Calculated properties

compound & symmetry & case & functional & remark & result \\
\hline
AsBaFTe$_2$ & C2/m & - & PET-MAD-S 1.6+D3(BJ) (machine-learned potential) & doubtful: it relaxed to a cell whose proportions differ from the given one's by over 8%; without LO-TO splitting & top zone-centre optical mode 261 1/cm \\
YCrFeCoC & Pmmm & -1.5% biaxial strain in the (001) plane & DFT-PBEsol & - & total magnetic moment per atom 0.34 μB/atom \\